At the B3LYP-D4/C-PCM level, the intermediate in the aqueous cleavage of the Si-C bond of Si(OH)3-CH3 (a cluster model of a low-k organosilicate) by F⁻ (6 further explicit waters, etchant at 1 mol/L, associative path; at this point: adduct) shows a Si-C distance (bond to the leaving group) of 1.880 Å, a Si-F distance (new bond) of 1.845 Å and an angle between the new bond and the bond to the leaving group of 88 degrees.
According to B3LYP-D4/C-PCM, the second transition state in the aqueous cleavage of the Si-C bond of Si(OH)3-CH2F (a cluster model of a low-k film, as made or after a plasma) by F⁻ (3 further explicit waters, etchant at 1 mol/L, associative path; at this point: Si-C breaks and H transfer) has a Si-C distance (bond to the leaving group) of 2.772 Å and a magnitude of the imaginary frequency of 395 cm-1.
According to B3LYP-D4/C-PCM, the second transition state in the aqueous cleavage of the Si-C bond of SiF3-C6H5 (a cluster model of a low-k film, as made or after a plasma) by OH⁻ (3 further explicit waters, etchant at 1 mol/L, associative path; at this point: Si-O forms) has a Si-C distance (bond to the leaving group) of 1.905 Å, a magnitude of the imaginary frequency of 70 cm-1, a Si-O distance (forming bond) of 3.007 Å and an angle between the forming bond and the bond to the leaving group of 82 degrees.
According to ωB97X-D3(BJ), the transition state of the gas-phase reaction CoCp(CO)2 + SiF(OSiH3)3 → CoF(CO)2 + Si(OSiH3)3(cyclo[CHCHCHCHCH]) (singlet path, step 2 of 2; second reactant: a molecular model of a fluoride; surface modeled: silica) (remark: another of the model's groups binds in the highest saddle, which may lie too low) has a Si-C distance (bond that the reaction forms) of 1.92 Å and a Si-C Mayer bond order (bond that the reaction forms) of 0.91.
At the ωB97X-D3(BJ) level, the gas-phase ligand-exchange TS for GaH$_2$(CH$_3$) + SiH$_4$ → GaH$_3$ + SiH$_3$CH$_3$ (singlet PES) shows a Si-C distance (forming bond) of 2.27 Å and a Si-C Mayer bond order (forming bond) of 0.55.
According to ωB97X-D3(BJ), the transition state of the gas-phase ligand exchange AlH(CH3CH(CH3)O)(CH3) + SiH4 → AlH2(CH3CH(CH3)O) + SiH3CH3 (singlet PES) has a Si-C distance (forming bond) of 2.23 Å and a Si-C Mayer bond order (forming bond) of 0.54.
According to B3LYP-D4/C-PCM, the second transition state in the aqueous cleavage of the Si-C bond of SiF3-CH=CH2 (a cluster model of a low-k film, as made or after a plasma) by HF2⁻ (3 further explicit waters, etchant at 1 mol/L, associative path; at this point: Si-F forms and H transfer) has a Si-C distance (bond to the leaving group) of 1.877 Å, a magnitude of the imaginary frequency of 180 cm-1, a Si-F distance (forming bond) of 2.260 Å and an angle between the forming bond and the bond to the leaving group of 179 degrees.
According to ωB97X-D3(BJ), the transition structure for the gas-phase insertion reaction between Si(CH$_3$)$_4$ and SiCl$_2$ to give CH$_3$Si(CH$_3$)$_2$SiCl$_2$CH$_3$ (singlet PES) has a Si-C distance (breaking bond) of 2.24 Å, a Si-C Mayer bond order (breaking bond) of 0.46, a Si-Si distance (forming bond) of 2.41 Å, a Si-Si Mayer bond order (forming bond) of 0.70, a Si-C distance (forming bond) of 2.12 Å and a Si-C Mayer bond order (forming bond) of 0.69.
According to B3LYP-D4/C-PCM, the intermediate in the aqueous cleavage of the Si-C bond of SiF3-CH2Cl (a cluster model of a low-k film, as made or after a plasma) by HF (3 further explicit waters, etchant at 1 mol/L, associative path; at this point: adduct) has a Si-C distance (bond to the leaving group) of 1.914 Å, a Si-O distance (new bond) of 2.035 Å and an angle between the new bond and the bond to the leaving group of 177 degrees.
At the ωB97X-D3(BJ) level, the gas-phase ligand-exchange TS for In(CH$_3$)$_3$ + SiF$_4$ → In(CH$_3$)$_2$F + SiF$_3$CH$_3$ (singlet PES) shows a Si-C distance (forming bond) of 2.35 Å and a Si-C Mayer bond order (forming bond) of 0.51.
According to B3LYP-D4/C-PCM, the first transition state in the aqueous cleavage of the Si-C bond of Si(OH)F2-CH3 (a cluster model of a low-k organosilicate) by two HF (3 further explicit waters, etchant at 1 mol/L, its parts already together, associative path; at this point: 2 Si-F bonds form and 3 H transfers) (remark: a structure keeps a stray imaginary mode) has a Si-C distance (bond to the leaving group) of 1.884 Å and a magnitude of the imaginary frequency of 202 cm-1.
At the ωB97X-D3(BJ) level, the transition state of the gas-phase ligand exchange Ni(CH2CHCH2)Cp + SiF4 → NiCpF + SiF3CH2CHCH2 (elementary reaction 2 of 2 in the spin-singlet route) (remark: spin-contaminated) shows a Si-C distance (bond that the reaction forms) of 1.85 Å and a Si-C Mayer bond order (bond that the reaction forms) of 1.08.
According to B3LYP-D4/C-PCM, the third transition state in the aqueous cleavage of the Si-C bond of SiF3-CH2NH2 (a cluster model of a low-k film, as made or after a plasma) by OH⁻ (3 further explicit waters, etchant at 1 mol/L, associative path; at this point: Si-C breaks and H transfer) has a Si-C distance (bond to the leaving group) of 2.762 Å and a magnitude of the imaginary frequency of 244 cm-1.
At the ωB97X-D3(BJ) level, the transition state of the gas-phase ligand exchange SiH2(CH3)(N(CH3)2) + AlH3 → SiH3N(CH3)2 + AlH2(CH3) (singlet PES) shows a Si-C distance (breaking bond) of 2.29 Å, a Si-C Mayer bond order (breaking bond) of 0.49, a Al-H distance (breaking bond) of 1.67 Å, a Al-H Mayer bond order (breaking bond) of 0.44, a Si-H distance (forming bond) of 1.67 Å and a Si-H Mayer bond order (forming bond) of 0.42.
According to B3LYP-D4/C-PCM, the intermediate in the aqueous cleavage of the Si-C bond of Si(OH)F2-CH2SiH3 (a cluster model of SiC or SiCO) by water (helped by ethylenediamine) (3 further explicit waters, etchant at 1 mol/L, associative path; at this point: adduct) has a Si-C distance (bond to the leaving group) of 1.877 Å.
According to ωB97X-D3(BJ), the gas-phase ligand exchange SiH(CH3)3 + Si(CH3)3(N(CH3)2) → SiH(CH3)2(N(CH3)2) + Si(CH3)4 has a Si-C distance (reacting bond in the first reactant) of 1.87 Å, a Si-C Mayer bond order (reacting bond in the first reactant) of 1.11, a Hirshfeld charge on the Si in the first reactant of 0.36 e, a Si-N distance (reacting bond in the second reactant) of 1.74 Å, a Si-N Mayer bond order (reacting bond in the second reactant) of 1.07 and a Hirshfeld charge on the Si in the second reactant of 0.41 e.